DFT results

r²SCAN+rVV10 predicts that triclinic C20H36I2N4NiO2 in P-1 has a second-order elastic constant C44 of 6.1 GPa, a second-order elastic constant C55 of 5.4 GPa, a second-order elastic constant C66 of 5.2 GPa, a second-order elastic constant C14 of -1.3 GPa, a second-order elastic constant C15 of 0.3 GPa and a second-order elastic constant C16 of -3.6 GPa. r²SCAN predicts that tetragonal Na5Ho4Si4O16F in I-4 has a second-order elastic constant C16 of -7.8 GPa. r²SCAN predicts that orthorhombic Sc2PtCu2 in Immm has a second-order elastic constant C44 of 25.9 GPa, a second-order elastic constant C55 of 40.7 GPa and a second-order elastic constant C66 of 85.7 GPa. r²SCAN+rVV10 predicts that orthorhombic Ag2GeTe3 in Imm2 has a second-order elastic constant C44 of 19.3 GPa, a second-order elastic constant C55 of 18.9 GPa and a second-order elastic constant C66 of 7.2 GPa.